orthorhombic Ag<sub>2</sub>Mg<sub>5</sub>Sb<sub>4</sub> (No. 35) by r2SCAN -> volume 26.3 Å³/atom
tetragonal Y<sub>2</sub>S<sub>3</sub> (No. 115) by r2SCAN -> density 4.06 g/cm³, energy above competing phases 52 meV/atom, cohesive energy 5.78 eV/atom [measured: Y2S3 (P21/m): cohesive energy = 5.91 eV per atom (heats of formation); Y2S3 (δ, P21/m): density = 3.87 g/cm³]